Simulation summary

[rev-vdW-DF2] O11 Sc2 Si4 [No. 2], +1.6% uniaxial deformation along [100], cell otherwise fixed: strain energy = 1.923 meV atom⁻¹, stress along the uniaxial loading direction (positive for tension) = 3.010 GPa
[r²SCAN] HfNiGa [P-62m], +3% uniaxial strain along [0001] (remark: doubtful: the k-mesh, or the interpolation on it, may be too coarse): strain energy = 4.831 meV atom⁻¹, stress along the uniaxial loading direction (positive for tension) = 2.267 GPa
[PET-OMat-S (machine-learned potential)] Cr1 Sb2 Zr6 [No. 189], uniaxial strain ε = -1.5% along [1-100]: strain energy = 1.547 meV atom⁻¹, stress along the uniaxial loading direction (positive for tension) = -1.622 GPa
[EAM (force field)] Ag4 Au3 [No. 71], uniaxial strain ε = +0.75% along [100]: strain energy = 0.315 meV atom⁻¹, stress along the uniaxial loading direction (positive for tension) = 0.780 GPa
[EAM (force field)] Nb [Im-3m], +3.6% shear strain between [110] and [001]: strain energy = 2.350 meV atom⁻¹, shearing stress = 1.151 GPa
[PET-OMat-S (machine-learned potential)] Ge1 O8 Pb3 [No. 3], (001) in-plane biaxial strain of -4.5%, no out-of-plane cell relaxation: strain energy = 51.89 meV atom⁻¹, mean in-plane normal stress in the tension-positive convention = -15.85 GPa
[PBEsol] ordered PbS0.25Te0.75 [No. 123], +2% uniaxial deformation along [001], cell otherwise fixed: strain energy = 4.660 meV atom⁻¹, stress along the uniaxial loading direction (positive for tension) = 2.279 GPa
[PBEsol] ordered Cd0.5Zn0.5S0.5Se0.5 [No. 186], +1% (10-10) biaxial strain: strain energy = 1.307 meV atom⁻¹, mean in-plane normal stress in the tension-positive convention = 0.978 GPa
[rVV10] O6 Pd2 Se1 Te1 [No. 8], uniaxial strain ε = +2% along [010]: strain energy = 1.875 meV atom⁻¹, stress along the uniaxial loading direction (positive for tension) = 1.957 GPa
[PET-OMat-S (machine-learned potential)] Cr1 Pt5 [No. 123], (001) in-plane biaxial strain of +1%, no out-of-plane cell relaxation: strain energy = 4.257 meV atom⁻¹, mean in-plane normal stress in the tension-positive convention = 4.532 GPa
[r²SCAN+rVV10] Sn1 Te1 [No. 62], [010]–[001] shear strain: +1.8%: strain energy = 1.088 meV atom⁻¹, shearing stress = 0.604 GPa
[PBEsol] Cd2 Pb3 S8 Sn3 [No. 25], +1.5% uniaxial deformation along [100], cell otherwise fixed: strain energy = 1.369 meV atom⁻¹, stress along the uniaxial loading direction (positive for tension) = 1.435 GPa
[MEAM (force field)] Ni5 Pt7 [No. 25], +1% (010) biaxial strain: strain energy = 2.440 meV atom⁻¹, mean in-plane normal stress in the tension-positive convention = 2.882 GPa
[r²SCAN] Au2 Ge1 O4 Sr1 [No. 23], uniaxial strain ε = -1% along [010]: strain energy = 0.614 meV atom⁻¹, stress along the uniaxial loading direction (positive for tension) = -1.073 GPa
[r²SCAN] Ca2 Ga4 Na1 [No. 71], (100) in-plane biaxial strain of -2.25%, no out-of-plane cell relaxation (remark: doubtful): strain energy = 10.51 meV atom⁻¹
[PET-OMat-S (machine-learned potential)] Sc6In2N [Fm-3m], -1.5% biaxial strain in the (111) plane: strain energy = 5.206 meV atom⁻¹, mean in-plane normal stress in the tension-positive convention = -2.802 GPa